Computed values

Sb4ScY3 (Cmmm, No. 65); HSE06; calculated energy gap including spin-orbit interaction 0.00 eV
Ga2Ti4Zr (Cmmm, No. 65); r2SCAN; mean net atomic charge of Zr from Bader analysis 1.36 e; mean net atomic charge of Ti from Bader analysis 0.40 e; mean net atomic charge of Ga from Bader analysis -1.48 e
F5MgNi (C2/c, No. 15); r²SCAN+U shifted to the HSE06 gap; refractive index at 589 nm for light polarized along c 1.50; RI (589 nm, ⊥ bc plane) 1.65; refractive index along the b axis at 589 nm 1.67
Eu2MgSi2O7 (P-421m); r2SCAN; B/G 2.05; longitudinal acoustic velocity 5.62 km s⁻¹; speed of sound (transverse waves) 3.05 km s⁻¹; Debye-averaged speed of sound 3.41 km s⁻¹; Debye temperature T_D 424 K; minimum lattice thermal conductivity 1.1 W/m·K
Br4Ga2Mg (C2/m, No. 12); r²SCAN+rVV10; calculated energy gap 2.82 eV
As3Cd2Eu2 (C2/m, No. 12); r²SCAN+rVV10; saturation magnetisation μ_0M_s 0.94 T; spin polarization at the Fermi level 62 %
AlCrIr2 (P4/mmm, No. 123); r2SCAN; mean atomic volume 13.6 Å³ per atom
B4CuO10Tm2 (P2_1/c, No. 14); r²SCAN+U; total magnetic moment without the 4f contribution 1 μB per formula unit; magnetization μ₀M without 4f moments 0.078 T
Ba2HfOS3 (Immm, No. 71); r²SCAN + spin-orbit coupling; valence-band spin splitting 0.00 meV; spin-splitting parameter α of the valence band 0.00 eV Å; conduction band spin-splitting energy 0.00 meV; linear spin-splitting coefficient of the conduction band 0.00 eV Å
C3PTi4 (P6_3/mmc, No. 194); r2SCAN; L* 74; colour parameter a* 0.00; CIELAB b* (+ yellow, − blue) -1; colour coordinate C* (CIELAB) 1
GeHf2Ni6 (P-3m1, No. 164); r2SCAN; minimum nickel–germanium bond distance d_min 2.33 Å; minimum hafnium–nickel bond distance d_min 2.67 Å
AgF6PbTl (P4_2nm, No. 102); r2SCAN; hole effective mass in the ab plane 4.5 mₑ; hole effective mass along [001] 41 mₑ
CeCl8Li2Pu (P2/m, No. 10); r²SCAN+U; hull distance 75 meV atom⁻¹; D_calc 3.51 g/cm^3
BaCoIrP2 (I-4m2, No. 119); r2SCAN; reflectivity (450 nm) 37 %; reflectivity (550 nm) 34 %; reflectivity (633 nm) 45 %; reflectivity (650 nm) 46 %
Ag4In (I4/m); r2SCAN; G-modulus 23.5 GPa; elastic modulus (E) 65.0 GPa; Poisson's ratio 0.39; D_calc 10 g/cm^3; bulk modulus 94.4 GPa; Ranganathan–Ostoja-Starzewski anisotropy index 3.1
La3Mg3Ni2 (C2/m); r2SCAN; C_abs/V of a small sphere in water (400–700 nm) 21 μm²/μm³; C_abs/V of a small sphere in water (700–1350 nm) 5.9 μm²/μm³
Br2Cs2I4Nb (I4/mmm, No. 139); r²SCAN+rVV10; electric field gradient V_zz at Br 12.8 ×10²¹ V/m²; (V_xx − V_yy)/V_zz at the Br site 0.00; Br NQCC (absolute value) 95.5 MHz; highest ν_NQR(Br) 47.7 MHz
Al4Ga3La2Pd (P-4m2, No. 115); r2SCAN; La 5d PDOS per atom integrated over occupied states 2.2; occupied La 5d band centre relative to E_F -2.36 eV; La 4f PDOS per atom integrated over occupied states 0.2; occupied La 4f band centre relative to E_F -1.75 eV; Pd 4d PDOS per atom integrated over occupied states 9.3; occupied Pd 4d band centre relative to E_F -3.53 eV
Nb2Ru3Zn (Cmmm, No. 65); r2SCAN; Im ε_inter at ħω = 0.5 eV 36; Im ε_inter at ħω = 0.75 eV 31; Im ε_inter at ħω = 1 eV 28; Im ε_inter at ħω = 1.25 eV 28; Im ε_inter at ħω = 1.5 eV 27; Im ε_inter at ħω = 2 eV 34
SrBiCuS3 (Cmcm); r2SCAN (remark: elastically unstable); stiffness coefficient c11 120 GPa; stiffness coefficient c12 39.2 GPa; stiffness coefficient c13 27.5 GPa; stiffness coefficient c22 78.3 GPa; stiffness coefficient c23 34.3 GPa; stiffness coefficient c33 104 GPa
Rh4TiZn3 (I4/mmm, No. 139); r2SCAN; plasma frequency 4.43 eV; r.m.s. Fermi speed 4.75 ×10⁵ m/s; electrical resistivity times electron MFP 12.4 ×10⁻¹⁶ Ω m²; lowest plasma frequency ω_p 4.12 eV; maximum Drude plasma frequency 4.57 eV; figure of merit ρλ along the optimal transport axis 11.8 ×10⁻¹⁶ Ω m²
RhSi2Ti2 (C2/m, No. 12); r2SCAN; Im ε_inter at ħω = 0.5 eV 54; Im ε_inter at ħω = 0.75 eV 35; Im ε_inter at ħω = 1 eV 34; Im ε_inter at ħω = 1.25 eV 31; Im ε_inter at ħω = 1.5 eV 27; Im ε_inter at ħω = 2 eV 22
C4H6O6 (P21); r²SCAN + spin-orbit coupling; valence-band spin splitting 1 meV; conduction band spin-splitting energy 0.00 meV
EuAmZrTiO6 (F-43m); r²SCAN+U; Im ε_inter at ħω = 0.5 eV 7.1; Im ε_inter at ħω = 0.75 eV 5.8; Im ε_inter at ħω = 1 eV 6.3; Im ε_inter at ħω = 1.25 eV 6.7; Im ε_inter at ħω = 1.5 eV 2.2; Im ε_inter at ħω = 2 eV 0.37
Ca2RhSi2 (C2/m, No. 12); r2SCAN; stiffness coefficient c46 0.5 GPa
ordered Mg0.25Zn0.75Ag (P4/mmm, No. 123); r2SCAN; C_abs/V of a small sphere in water (400–700 nm) 21 μm²/μm³; C_abs/V of a small sphere in water (700–1350 nm) 0.64 μm²/μm³
BaInIrO6 (P312); HSE06; largest sphere-integrated Ir moment magnitude 0.74 Bohr magnetons; largest sphere-integrated O moment magnitude 0.23 Bohr magnetons
CuGeTa (Pnma, No. 62); r2SCAN; density of states at the Fermi level 0.075 per eV per atom
Ba3SrPt2O9 (P-3m1); r2SCAN; mean net atomic charge of Ba from Bader analysis 1.60 e; mean net atomic charge of Sr from Bader analysis 1.57 e; mean net atomic charge of Pt from Bader analysis 1.81 e; mean net atomic charge of O from Bader analysis -1.11 e
ZrTiS4 (P-3m1); r²SCAN+rVV10; m_e* (∥ ab) 0.74 mₑ; electron effective mass along [001] 3.4 mₑ
CoInLa6 (C2/m, No. 12); r2SCAN; net magnetization 0.00 μB per atom
Ba2GaPd2 (Immm, No. 71); r2SCAN; C_abs/V of a small sphere in water (400–700 nm) 24 μm²/μm³; C_abs/V of a small sphere in water (700–1350 nm) 6.3 μm²/μm³